Calculated properties

| formula | space group | system | method | result |
|---|---|---|---|---|
| In₂S₃ | R3̄c | (101̄1) facet, S termination above In, from the bulk band edges | DFT-HSE06 | electron affinity (EA) 5.81 eV |
| rutile-type CaCl₂ | - | (100) facet, Cl termination above Ca, from the bulk band edges | r2SCAN+rVV10 | E_vac − E_VBM 8.26 eV |
| SrAg3As2 | C2/m | neutral Sr vacancy, Sr-rich | DFT-r2SCAN | defect formation energy (no ionic relaxation) 3.74 eV; change in total magnetic moment 0.0 Bohr magnetons |
| AgInTeS | Cc | vacancy on the S sublattice | r2SCAN+rVV10 with HSE06 band edges | number of singly occupied orbitals in the 0 charge state 0.00; number of singly occupied orbitals in the -1 charge state 1 |
| LaRh3Ga2 | P6/mmm | (11-21) surface, ending in LaRh2Ga2 over Rh | DFT-r2SCAN | work function Φ 3.89 eV |
| rock-salt SrTe | Fm-3m | Ba on Sr's site, in the growth that favours it most | r2SCAN+rVV10 with HSE06 band edges | defect formation enthalpy with the Fermi energy at midgap 0.22 eV |
| Cu₃GaV₄O₁₄ | P1 | (011̄) facet, 3 O termination above Cu, O and Cu | r2SCAN+U | work function Φ 6.06 eV |
| Rb2TbScTe4 | P2/m | Zr on Tb's site | r2SCAN+rVV10 with HSE06 band edges | N_unpaired (excluding 4f, q = +1) 0.00; N_unpaired (excluding 4f, q = 0) 1; N_unpaired (excluding 4f, q = -1) 2 |